Computed values

TaNb3Mo4 [P2/m] by HSE → density of states within about 0.4 eV of the Fermi energy 0.602 states/eV per atom
1T-PdTe2, niobium substitutional on palladium, on 1 of 9 sublattice sites by r²SCAN → density of states within about 0.4 eV of the Fermi energy 0.476 states/eV per atom
RhIn5 [Pmma], neutral interstitial nitrogen atom, 24-site supercell by HSE → density of states within about 0.4 eV of the Fermi energy 0.306 states/eV per atom
ScPtGe [Pnma], Au substituting for Pt, 1 in 8 by GGA-PBEsol → density of states within about 0.4 eV of the Fermi energy 0.421 states/eV per atom
Ba3SrPt [R-3m], lanthanum substitutional on strontium, on 1 of 7 sublattice sites by GGA-PBEsol (remark: doubtful) → density of states within about 0.4 eV of the Fermi energy 0.969 states/eV per atom
FeRh2Pt [P4/mmm], neutral Rh-on-Pt antisite, 32-atom cell by HSE → density of states within about 0.4 eV of the Fermi energy 0.469 states/eV per atom, electron spin polarization in an energy window around EF 8.04 %, net magnetic moment of the simulation cell (spin only) 35.49 μB, maximum local spin moment 3.706 μB
ordered Zr0.5Ti0.5Te0.5SeS0.5 [P2/m] by r²SCAN+rVV10 → density of states within about 0.4 eV of the Fermi energy 0.265 states/eV per atom
AgNi5Te8 [I-4m2], neutral nickel-site vacancy (6-fold site), 28-site supercell by r²SCAN+rVV10 → density of states within about 0.4 eV of the Fermi energy 0.633 states/eV per atom
TiMoS4 [P-6m2], Hf substituting for Ti, 1 in 4 by GFN1-xTB (tight binding) (remark: doubtful: it relaxed to a cell whose proportions differ from the given one's by over 8%) → density of states within about 0.4 eV of the Fermi energy 0.470 states/eV per atom
CuAu-type NbIr by WC → density of states within about 0.4 eV of the Fermi energy 0.824 states/eV per atom
GeSi12C [R3m], P substituting for Ge, 1 in 4 by r²SCAN → density of states within about 0.4 eV of the Fermi energy 0.109 states/eV per atom
Ba3ScTi2O9 [P-3m1], neutral oxygen-site vacancy (next to 1 Sc and 1 Ti), 30-site supercell by GGA-PBEsol → density of states within about 0.4 eV of the Fermi energy 0.000 states/eV per atom, maximum local spin moment 0.000 μB
In3GaNAs3 [P1], Pb substituting for Ga, 1 in 4 by HSE12 → density of states within about 0.4 eV of the Fermi energy 0.080 states/eV per atom
Ti2InN MAX phase, hafnium substitutional on indium, with 12.5% hafnium by HSE12s → density of states within about 0.4 eV of the Fermi energy 0.451 states/eV per atom
Y8P3S4 [C2/m], neutral interstitial hydrogen atom, 30-site supercell by GGA-PBEsol → density of states within about 0.4 eV of the Fermi energy 0.347 states/eV per atom
ordered Sr1.875Ca0.125Sb0.5As0.5 [Imm2] by GGA-PBEsol → density of states within about 0.4 eV of the Fermi energy 0.537 states/eV per atom
SrMg6Al2 [P4/mmm], yttrium substitutional on strontium, on 1 of 4 sublattice sites by r²SCAN → density of states within about 0.4 eV of the Fermi energy 0.381 states/eV per atom
Ca3Sc2HfAs6 [C2/m], neutral arsenic-site vacancy (site 2 of 2), 36-site supercell by r²SCAN+rVV10 → density of states within about 0.4 eV of the Fermi energy 0.285 states/eV per atom
In6N3PAs2 [P3m1], zinc substitutional on indium (site 1 of 6), on 1 of 18 sublattice sites by HSE → density of states within about 0.4 eV of the Fermi energy 0.116 states/eV per atom
La2Ni4P3 [I-4m2] by AM05 → density of states within about 0.4 eV of the Fermi energy 0.419 states/eV per atom
Hf3IrAl3Si2 [P31m] by vdW-DF3-opt2 → density of states within about 0.4 eV of the Fermi energy 0.577 states/eV per atom
Ti2W7 [P-3m1], vanadium substitutional on tungsten (next to 4 Ti and 10 W), on 1 of 28 sublattice sites by GGA-PBEsol → density of states within about 0.4 eV of the Fermi energy 0.742 states/eV per atom
WPt6Ni [P4/mmm], neutral W vacancy, 32-atom cell by r²SCAN → density of states within about 0.4 eV of the Fermi energy 0.867 states/eV per atom, electron spin polarization in an energy window around EF -22.33 %, net magnetic moment of the simulation cell (spin only) 7.03 μB, maximum local spin moment 1.182 μB
ZrPtSi [P63mc], neutral silicon-site vacancy, 36-site supercell by r²SCAN → density of states within about 0.4 eV of the Fermi energy 0.297 states/eV per atom